Simulation summary

Calculations on V$_{\mathrm{Sc}}$ in CuSScSe$_2$Sr in Cmcm, #63 (growth conditions giving the lowest defect formation energy) with r2SCAN with HSE06 band edges yield a formation energy with Fermi level in mid gap of 1.11 eV. Calculations on the (210) face of Ca$_6$Se$_8$Zr in Fm-3m, #225 (top layer Se, then 2 Ca (out of Ca$_2$ZrSe$_2$), Se, Ca$_2$Se$_2$ (out of Ca$_4$Se$_2$) and Se, from the bulk band edges) with DFT-HSE06 yield an ionization energy of 5.36 eV.